Calculated properties

formula	symmetry	system	theory	remark	result
ScSn2TaO6	Fm-3m	-	PBEsol	-	hole mass (harmonic mean over directions) 0.372 m_e
SbPSe4	P-1, no. 2	-	HSE06+D3	-	mean electron effective mass 0.48 m_e
Ce2O2Cl5	Cmmm, no. 65	-	HSE03	-	calculated band gap 0.00 eV
AlBiSe	Pnma, no. 62	at the lattice parameters of AlBiTe	PBEsol	doubtful: it relaxed to a cell whose proportions differ from the given one's by over 8%	calculated smallest direct gap 0.948 eV